With HSE06-D3(BJ)//r2SCAN+rVV10 with a ωB97M-V cluster correction, we obtain for the reaction O-H* + Al(acac)3 → O-Al(acac)2* + Hacac (first ligand exchange) on α-cristobalite SiO2(101) at a hydroxyl coverage of 4.9 nm⁻² (one OH per silanol Si) (cell area 1.63 nm²) (remark: not checked against measurements) an E_ads before reaction (negative = bound) of -1.53 eV, a reaction energy from separated reactants to separated products of -0.69 eV, a reaction energy ΔE from non-interacting reactants to adsorbed products, desorption not included of -1.45 eV and a gaseous product desorption energy of 0.76 eV.